[r2SCAN meta-GGA] magnesium zinc nitride Mg2ZnN2 (No. 139): average volume per atom = 15.9 Å³ per atom
[HSE06 with spin-orbit coupling where it matters, at 300 K] chalcopyrite BeGeN2: electron density-of-states effective mass (HSE06) = 0.63 m₀
[r2SCAN meta-GGA] scandium aluminum hafnium nitride Sc14Al5Hf2N12 (No. 51): enthalpy of formation = -1.67 eV atom⁻¹
[r2SCAN meta-GGA] Ni3GaB2 (C2/m), (001) surface, slab: large: E_ads(H) from r2SCAN = -0.47 eV, energy of adsorption of CH3 (r²SCAN meta-GGA) = -0.14 eV, ΔE(H*) − ΔE(CH3*) computed with r2SCAN = -0.34 eV
[r2SCAN+rVV10] calcium bismuth oxide CaBi4O9 (No. 13): average volume per atom = 14.4 Å³ per atom
[r2SCAN meta-GGA] francium ruthenium phosphide FrRu2P2 (No. 129): theoretical density = 6.85 g/cm3, decomposition energy ΔEd (compound minus competing phases) = 354 meV atom⁻¹, total DOS at the Fermi energy = 0.44 per eV per atom
[r2SCAN+rVV10] potassium barium copper phosphide KBa8Cu8P8 (No. 10): average volume per atom = 24.6 Å³ per atom
[r2SCAN+U] triclinic CuWO4: computed minimum direct band gap = 1.32 eV
[DFT (PBEsol)] sodium niobium oxide NaNbO3 (No. 161): K0 = 115 GPa; vs expt.: NaNbO3 (Pbcm): bulk modulus = 157.5 GPa (298 K)
[r2SCAN+rVV10] radium titanium oxide Ra7Ti8O24 (No. 221), (210) slab: surface energy σ = 1.05 J m⁻²
[r2SCAN+U] NiTa2O6 (P42/mnm), neutral O vacancy, O-rich: E_form = 6.43 eV
[r2SCAN meta-GGA] barium iridium oxide Ba2IrO6 (No. 225): K0 = 64 GPa